At the hybrid DFT (HSE06) level, zinc blende InP in F-43m, no. 216 (ε_biax = -2% in the (110) plane) shows a frequency of the lowest Γ-point optical mode (negative values denote imaginary frequencies) of 307.8 cm^-1.
At the SevenNet-l3i5 (machine-learned potential) level, Ta4Ti2C3 in P31m shows a cell volume per atom of 13.8 Å³ per atom.
According to DFT (PBEsol), CdKCs2F6 in C2/m, no. 12 has a frequency of the lowest Γ-point optical mode (negative values denote imaginary frequencies) of 12.44 cm^-1.
According to DFT (LDA), Ge5S2Te3 in Cm has an electron band mass of 0.18 mₑ.
According to DFT (r2SCAN), CuAgZr4 in Cmmm, no. 65 has a formation energy from the elements of -0.10 eV atom⁻¹.
At the MACE-MPA-0+D3(BJ) (machine-learned potential) level, CdHgZn5Te7 in R3m shows a shear modulus (VRH average) of 16.69 GPa, an aggregate Young's modulus Y (VRH) of 44.91 GPa, an elastic constant C11 of 75.62 GPa, an elastic constant C12 of 36.54 GPa, an elastic constant C13 of 31.12 GPa and an elastic constant C33 of 86.08 GPa.
According to rSCAN, VRhBa2O6 in Fm-3m, no. 225 (remark: doubtful: it includes the strain energy of another functional's geometry) has a formation energy from the elements of -2.40 eV atom⁻¹.
According to hybrid DFT (HSE06), HgGa2Se2 in C2/m has a computed electronic band gap of 1.76 eV.
According to MACE-MPA-0 (machine-learned potential), Sc2CdO4 in R3m (remark: without LO-TO splitting) has a top zone-centre optical mode of 572 cm^-1.
According to DFT (LDA), Co3N in P6_322, no. 182 (uniaxial [0001] strain of -0.75%) has a D(E) averaged from about 0.2 eV below to about 0.2 eV above E_F of 1.331 states/eV per atom, a spin polarisation in the vicinity of the Fermi level of -37.34 % and a largest atomic spin magnetic moment of 0.767 μ_B.
At the HSE12s level, AgGeSeS2 in C2/m, no. 12 (ε_biax = +1.5% in the (001) plane) shows a D(E) averaged from about 0.2 eV below to about 0.2 eV above E_F of 0.529 states/eV per atom.
At the DFT (PBEsol) level, ZnGdAsO in R-3m, no. 166 shows a cell volume per atom of 17.4 Å³ per atom.